Simulation summary

* Se-doped In2O3 (Ia-3, 4.8×10²⁰ cm⁻³, 1.04% of O sites substituted), neutral dopants in a periodic supercell, undoped r2SCAN lattice parameters, without SOC: LAK on r2SCAN geometries (remark: not checked against measurements) calculated mean energy of the lowest impurity band in the gap (above the valence band edge) 0.30 eV, calculated bottom of the lowest impurity band in the gap (above the valence band edge) 0.18 eV, calculated top of the lowest impurity band in the gap (above the valence band edge) 0.43 eV, filling of the lowest impurity band in the gap 100 %, share on Se of the lowest impurity band in the gap 24 %, share on Se's neighbors of the lowest impurity band in the gap 8 %
* P63mc GaN containing 2.7×10²¹ cm⁻³ of As_N substitutional defects (6.25% of N sites), neutral dopants in a periodic supercell, undoped r2SCAN lattice parameters, without SOC: HSE06 on r2SCAN geometries (remark: not checked against measurements; the valence band edge is ill-defined) calculated mean energy of the lowest impurity band in the gap (above the valence band edge) 0.24 eV, calculated bottom of the lowest impurity band in the gap (above the valence band edge) -0.02 eV, calculated top of the lowest impurity band in the gap (above the valence band edge) 1.31 eV, filling of the lowest impurity band in the gap 100 %, share on As of the lowest impurity band in the gap 27 %, share on As's neighbors of the lowest impurity band in the gap 21 %